BEEF-vdW on rev-vdW-DF2 geometries gives an ordered monolayer of the thiol C11H24S (R-SH → RS* + ½ H2, R = undecyl) on bare Co(0001) surface (3.81 molecules/nm², 1 per cell) (remark: not checked against measurements; uncertain by about 0.2 μB) a change in the ferromagnetic slab's spin moment on coating of -0.5 μB per molecule. LAK on r2SCAN geometries predicts that an O atom (neighbours Ga at 1.81 Å (which has 3 O), Ga at 1.98 Å (6 O), In at 2.02 Å (6 O); 3.26 Å from the defect) at an O vacancy (charge +1; the missing O was bonded to 2 In and 1 Ga; nearest metals Ga at 1.9 Å, In at 2.1 Å, In at 2.7 Å, Ga at 3.5 Å and Ga at 3.5 Å) in amorphous In-Ga oxide (In:Ga = 1:2) (remark: a learned potential made the glass; this form is never the stable one in HSE06) has a net s spin on the atom (in its PAW sphere) of 0.003 electrons and a net p spin on the atom (in its PAW sphere) of 0.060 electrons. transition-state theory on r2SCAN+rVV10 gives the reaction B-N + H2O → B-OH + H-N of one molecule with one B-N bond in amorphous SiBCN with 8% H (modelled as Si28B24N54C8H10) (at one 1.43 Å bond picked as typical, with the attacked B bonded to 3 N, and the leaving N to 3 B at angles of 111° and 123° to the bond) (remark: not checked against measurements; the glass is a bond-switching model; this glass's gap and easiest reactions may be those of defects; may be several orders of magnitude too high; the attacked bond doesn't fully break; no tunnelling or back reaction) a log10 of the rate constant in s⁻¹ (once the molecule is beside the bond, 25 °C) of -14.7 and a log10 of the rate per bond in s⁻¹ (in equilibrium with the gas at 1 bar, 25 °C) of -14.7. LAK on r2SCAN geometries predicts that an O atom (neighbours Ga at 1.90 Å (which has 5 O), Ga at 2.00 Å (5 O), In at 2.16 Å (4 O); 3.54 Å from the defect) at an O vacancy holding one H (charge 0; as H on metal; the missing O was bonded to 2 In and 1 Ga; nearest metals In at 2.0 Å, Zn at 2.2 Å, Zn at 2.6 Å, Zn at 2.7 Å and Ga at 2.9 Å) in a-InGaZnO4 (cooling rate 270 K/ps) (remark: a learned potential made the glass; it may ionize in a larger cell) has a net s spin on the atom (in its PAW sphere) of 0.008 electrons and a net p spin on the atom (in its PAW sphere) of 0.058 electrons. r2SCAN + T-matrix and Boltzmann transport gives a substitutional calcium impurity at the magnesium site (Ca(Mg)) in rocksalt MgO (charge state 0, defect concentration 1×10²⁰ cm⁻³, T = 300 K, within the RTA) (remark: this method missed its lab check) a phonon frequency (below which 50% of the heat is carried) of 6.1 THz and a phonon mean free path (below which 50% of the heat is carried) of 38 nm. r2SCAN+rVV10 gives a surface N atom (bonded to 2 Si, and to Hf of the adsorbate; 0.3 Å below the adsorbate-free surface's top heavy atom; one of 3 alike) beside intact adsorbed HfCl4 on bare β-Si3N4(0001) (coverage 0.67 per nm²) (remark: the surface is metastable, as it has a lower form; partly dissociated, with a bond stretched by over 18%) a shortest bond length N-Si of 1.69 Å, a longest bond length N-Si of 1.75 Å and a bond length N-Hf (to the adsorbate) of 2.21 Å. LC-ωPBE-D3(BJ)/SMD//B3LYP-D4 with no outer waters gives the aqueous equilibrium [MoO2(OH)2(H2O)] + C2H2O4 ⇌ [MoO2(C2O4)(H2O)2] + H2O (ligand, in any protonation state: oxalate) (remark: not checked against measurements, and ωB97M-V/SMD's mean absolute error on binding constants is 8.1 log units) a log10 of the equilibrium constant at 25 °C of 1.8. r2SCAN ΔSCF predicts that As on O's site in monoclinic HfO2 (space group P21/c) (charge -1, on the O site with 3 Hf at 2.04 to 2.14 Å, atom: O with 3 Hf at 2.08 to 2.18 Å and 1 O at 2.64 Å, 2.7 Å from the defect) (remark: such values missed their lab check) has a core-level O 1s binding-energy shift (relative to the same site in the perfect crystal) of -0.73 eV, a core-level O 1s binding-energy shift (relative to the mean over O's sites in the perfect crystal) of -0.97 eV, an initial-state part of the O 1s shift (relative to the same site in the perfect crystal) of -0.49 eV and a final-state (screening) part of the O 1s shift (relative to the same site in the perfect crystal) of -0.24 eV. LAK ΔSCF on r2SCAN geometries predicts that an added N atom (bonded to 2 Al at 2.00 Å, 3 Ti at 2.14 to 2.27 Å and 1 Hf at 2.75 Å; 0.4 Å outside the electrode's outer plane) at interstitial N (0.4 Å outside the electrode's outer plane) in a stack of monoclinic HfO2(001) between Ti3AlC(001) electrodes (remark: atoms' shifts narrowly missed their lab check; one small model of the interface; the stack's own moments are left out; the oxide's binding energies are probably too high) has a core-level N 1s binding energy (from the Fermi level, calibrated to one measured line) of 397.06 eV. r2SCAN+rVV10 gives the antipolar Pbca polymorph of HfO2 containing 6.25% yttrium in its cation sublattice and 3.12% fluorine in its anion sublattice (cell and ions relaxed to zero stress, single Hf30Y2O62F2 SQS cell) an effective coordination number of F of 3.0 and a mean bond length of F of 2.207 Å. rev-vdW-DF2 on r2SCAN+rVV10 geometries gives one Na atom on free-standing monolayer h-BN with a single B vacancy, at 2% biaxial tension (remark: the same calculation in r2SCAN+rVV10 missed its lab check) a binding energy (at its deepest site, against the free atom, positive if bound) of 4.11 eV, an energy relative to the free atom (at the transition state for passing through) of -1.27 eV, an energy relative to an adatom on the pristine sheet (at its deepest site) of -3.96 eV and an energy relative to an adatom on the pristine sheet (at the transition state for passing through) of -1.12 eV. one-shot HSE06 on r2SCAN+rVV10 orbitals and geometries gives a free-standing (111) film of 8 cation layers cut from cubic (Fm-3m) ZrO2 (bare, held to its symmetry) (remark: not checked against measurements; keeps its phase only while its symmetry is held; the k-mesh can miss a band edge) an electron affinity (from the bulk band edge, mean of both faces) of 2.80 eV. RPBE//rev-vdW-DF2 predicts that the elementary step Hf(NH2)Cl4* + H* → Hf(NH2)Cl3* + HCl* on Hf/N-terminated HfN(100) (remark: the program warned about an electronic state; close to its periodic image, so may depend on the cell's size; freeing the products takes more than this barrier; only an estimate, as no saddle converged; a reactant or product has no intact minimum) has an activation barrier from the separately adsorbed reactants of 2.47 eV. CCSD(T)//ωB97X-D3(BJ) gives the gas-phase dissociative electron attachment e⁻ + Sn(OEt) → Sn + OEt⁻ (remark: not checked against measurements; an atom's spin-orbit lowering may be too small) a thermochemical threshold energy at 0 K of 1.53 eV. RPBE//r2SCAN+rVV10 predicts that the reaction Hf(NMe2)4 → Hf(NMe2)3* + NMe2* (Hf(NMe2)4 = tetrakis(dimethylamido)hafnium) on bare WC(0001), ending in W (0.88 nm² cell) (remark: r2SCAN+rVV10 missed its lab check on barriers; crowded by its periodic images) has an activation barrier (from the adsorbed state) of 1.00 eV and a transition-state energy (relative to the separated reactants) of 0.79 eV. r2SCAN+rVV10//rev-vdW-DF2 predicts that *MoNI3 + *H → *MoNI2 + *HI over Mo/N-terminated β-phase Mo2N(001) (remark: the same calculation in rev-vdW-DF2 missed its lab check; the program warned about an electronic state; the barrier may be far too high, as the path may not begin at the reactant's lowest pose; no saddle, and the path may rise further) has an energy of the proposed path's top above the separately adsorbed reactants of 3.04 eV. r2SCAN meta-GGA predicts that an O atom (bonded to 3 Ga at 1.85 to 1.97 Å) in amorphous Ga-Zn oxide (Ga:Zn = 2:1) (defect-free, quenched sample 2) (remark: such values missed their lab check; a learned potential made the glass) has a quadrupole coupling C_Q of ¹⁷O of 5.13 MHz and a field-gradient asymmetry η of 0.55. ωB97M-V//r2SCAN+rVV10 gives the reaction Sc(C2H5)* + 2 F* → Sc vacancy + ScF2(C2H5)(g) at a top Sc atom (originally bonded to 5 F) on ScF3(100) at its fivefold site (1.62 nm² cell) (remark: not checked against measurements; the vacancy's form may be peculiar to r2SCAN+rVV10) a desorption energy of the etch product of 5.10 eV. PBEsol ΔSCF on r2SCAN+rVV10 geometries gives an O atom (bonded to H, and to Ti of the surface) of intact adsorbed OH on clean C54-TiSi2(001) (0.64 nm⁻² coverage) (remark: not checked against measurements; the thin slab distorts; the surface is metastable, as it has a lower form) a core-level O 1s binding-energy shift (relative to O bonded to 2 H in gaseous H2O, after adding the adsorbate-free surface's work function) of -5.03 eV. rev-vdW-DF2//r2SCAN+rVV10 gives Br2 on mono-H-terminated Si(100)-(2×1), both dimer atoms carrying one H each (coverage 0.85 per nm², reacted: split into 2 × Br (on Si), 1 Br-Br bond opened) (remark: not checked against measurements; other products may be lower) a reactive adsorption energy from the gas (negative if exothermic) of -2.63 eV. r2SCAN+rVV10 gives wurtzite GaN with Mg on 6.25% of the cation sites and compensating vacancies on 2.08% of the N sites (stress-free, one quasi-random Ga45Mg3N47 cell) (remark: not checked against measurements) a lattice constant a of 3.196 Å and a lattice constant c of 5.187 Å. HSE06 on r2SCAN geometries gives an O atom (bonded to 3 In; 3.69 Å from the defect) at an O vacancy holding one H (charge -1; as H on metal; the missing O was bonded to 3 In and 1 Ga; nearest metals In at 1.6 Å, In at 1.7 Å, In at 2.5 Å, In at 3.3 Å and In at 3.4 Å) in amorphous 4:1:1 indium-gallium-zinc oxide (remark: such values missed their lab check; a learned potential made the glass; it may ionize in a larger cell; metals trap two of the electrons, and in HSE06 such forms are almost never as stable as charge +1) a quadrupole coupling C_Q of ¹⁷O of 6.12 MHz. ωB97X-D3(BJ) gives gaseous MoOCl(NH2) (name: amidochlorooxomolybdenum) (remark: a ground state's spin is unsure) a Hirshfeld spin population on the Cl atom of 0.10 and a Hirshfeld spin population on the amido ligand of 0.10. r2SCAN ΔSCF on r2SCAN+rVV10 geometries predicts that a surface O atom (bonded to 3 Mo, and to Hf of the adsorbate; 0.1 Å above the adsorbate-free surface's top heavy atom; one of 2 alike) beside intact adsorbed Hf(NMe2)4 on p(2×1)-O/Mo(110) (0.5 ML, threefold hollow) (0.89 nm⁻² coverage) (remark: its lab check passed, but had no case like this; partly dissociated, with a bond stretched by over 18%; at best metastable, as a reacted form is lower) has a core-level O 1s binding energy (from the Fermi level, calibrated to one measured line) of 530.72 eV. r2SCAN-D4//ωB97X-D3(BJ) gives the gas-phase dissociative ionization e⁻ + MoCl4(NH2) → MoCl4 + NH2⁺ + 2 e⁻ (remark: not checked against measurements) a thermochemical threshold energy at 0 K of 13.29 eV. HSE06 hybrid DFT predicts that oxygen-vacancy–hydrogen complex near the interface of an amorphous Al2O3 film on amorphous InGaZn4O7 (in the amorphous InGaZn4O7, 0.2 Å away from interface 2) (remark: one site in one model; one charge is only metastable; the passivant doesn't stay bonded at the defect; includes a wider rearrangement of the stack; this method missed its lab check) has a transition level above valence band of amorphous InGaZn4O7 (+3/+1) of 2.48 eV. r2SCAN meta-GGA gives vacancy-mediated copper diffusion in C2SiTi3 (space group P63/mmc, #194) (Si-site substitutional–vacancy pair, vacancy also on the Si site) (remark: this method missed its lab check; diffusion in real samples may be far faster) an activation energy of diffusion with equilibrium vacancies (against bulk Si) of 2.80 eV. r2SCAN+rVV10 gives single Sn atom on freestanding monolayer 1H-WSe2 with a V_W defect (adatom binding site reached from the lower side) (remark: this method missed its lab check) a height above the sheet's mid-plane of -2.95 Å. PBEsol on r2SCAN+rVV10 geometries gives Be on the Al site at the 180° domain boundary on the (10-10) plane in wurtzite AlN (IDB* zigzag wall, q = -1, 185 Å² of wall per defect, wall kept planar as it moves) (remark: not checked against measurements) a barrier for the same area of wall without the defect of 5.594 eV. transition-state theory on optB88-vdW//r2SCAN+rVV10 gives the reaction O-H* + MoO2Br2 → O-MoO2Br* + HBr on amorphous Ta2O5 with 4.7 OH/nm² (in-plane cell area 1.27 nm², pressure of the gas 10 Pa) (remark: r2SCAN+rVV10 missed its lab check on sticking probabilities; a lower path may exist; includes a surface proton's move; one patch of a glass that a learned potential made; the slab has a lower form; with estimated vibrations) a Arrhenius activation energy of the reaction from the adsorbed state (250 °C) of 0.53 eV and a log10 of the rate constant of the reaction from the adsorbed state in s⁻¹ (250 °C) of 8.4. rev-vdW-DF2 predicts that the reaction Ru(tmm)(CO)2* → Ru(tmm)(CO)* + CO* on Ru(10-15) (tmm: trimethylenemethane) (remark: this method puts whole depositions too far uphill) has a reaction energy (each species adsorbed separately) of -0.38 eV. optB88-vdW on rev-vdW-DF2 geometries gives an ordered monolayer of the sulfonic acid C4H10O3S (R-SO3H → RSO3* + ½ H2, R = butyl) on bare Cu(111) surface (3.64 molecules/nm², 1 per cell) (remark: not checked against measurements) a reaction energy per molecule (from the uncoated surface and the gas, negative if favourable) of -1.41 eV.